First-principles data

* α-cristobalite SiO2(101) at a hydroxyl coverage of 4.9 nm⁻² (one OH per silanol Si), reaction O-H* + Sn(OMe)4 → O-Sn(OMe)3* + MeOH (first ligand exchange), 1.63 nm² supercell: rev-vdW-DF2//r²SCAN+rVV10 (remark: r2SCAN+rVV10 missed its lab check on barriers) energy barrier relative to the adsorbed reactants 0.36 eV, energy of the transition state with respect to the infinitely separated reactants -1.10 eV, transition-state energy relative to the adsorbed products 0.44 eV, overall barrier for reaction and desorption, taken as the largest uphill energy difference from any earlier to any later state 0.69 eV